First-principles data

harmonic transition-state theory on r2SCAN+rVV10//rev-vdW-DF2 run on reaction Ru(CH2CHCHCH2)(PhEt)* → Ru(CH2CHCHCH)(PhEt)* + H* on Ru(10-15) precovered with 11.8 H per nm², 1.69 nm² cell, PhEt: ethylbenzene (remark: the same calculation in rev-vdW-DF2 missed its lab check on clean surfaces' barriers; the barrier may be too low, as DFT didn't follow the whole path; may be too fast, as any rise to the separated fragments isn't counted) finished: log10 of the reactive sticking probability at 300 °C, assuming no blocking by the layer = 0.0
harmonic transition-state theory on RPBE//rev-vdW-DF2 run on the reaction Mo((CH3)3CN)2(N(CH3)2)2* → Mo(CH3C(CH2)(CH3)N)((CH3)3CN)(N(CH3)2)2* + H* on Mo(321) precovered with 1.8 (CH3)3CN per nm², 1.67 nm² cell (remark: may be too fast, as any rise to the separated fragments isn't counted) finished: log10 of the reactive sticking probability at 300 °C, assuming no blocking by the layer = -31.9